{"compound": "reaction Mo((CH3)3CN)2(C2H5)Cl* + H* → Mo((CH3)3CN)2Cl* + C2H6* on Mo(110)", "method": "harmonic transition-state theory on rev-vdW-DF2", "remark": "this method missed its lab check on barriers; a bond is so stretched that an adsorbate may be little more than its pieces; the barrier may be far too high, as the path may not begin at the reactant's lowest pose", "log10(kf/s⁻¹) at 200 °C, per site at unit coverages": 1.2, "log10(kf/s⁻¹) at 300 °C, per site at unit coverages": 3.2, "log10(kf/s⁻¹) at 400 °C, per site at unit coverages": 4.6}
{"compound": "the reaction BHOC(CH3)(CHC(CH3)(O))* → acac* + BH* on Ru(10-15)", "system": "acac: acetylacetonate", "method": "harmonic transition-state theory on optB88-vdW//rev-vdW-DF2", "remark": "the same calculation in rev-vdW-DF2 missed its lab check on barriers", "log10 of the rate constant of the forward reaction in s⁻¹ at 200 °C": 6.8, "log10 of the rate constant of the forward reaction in s⁻¹ at 300 °C": 8.0, "log10 of the rate constant of the forward reaction in s⁻¹ at 400 °C": 8.8, "log10 of the reverse rate coefficient in s⁻¹ per surface site at 300 °C, for unit coverages of the reacting species": 6.3}
{"compound": "Rh(CH2CHCH2)2* + O* → Rh(CH2CHCH2)(CH2CHCH)* + OH* step on the (111) surface of Rh", "method": "harmonic transition-state theory on optB88-vdW//rev-vdW-DF2", "remark": "the same calculation in rev-vdW-DF2 missed its lab check on barriers", "log10(kf/s⁻¹) at 200 °C, per site at unit coverages": -1.8, "log10(kf/s⁻¹) at 300 °C, per site at unit coverages": 0.8, "log10(kf/s⁻¹) at 400 °C, per site at unit coverages": 2.6, "log10 of the reverse rate coefficient in s⁻¹ per surface site at 300 °C, for unit coverages of the reacting species": -0.6}